Calculated properties

compound	space group	functional	remark	magnetic moment [μB per atom]
EuH<sub>2</sub>LuO<sub>4</sub>	No. 11	r²SCAN+rVV10	the magnetic order is undecided	0.8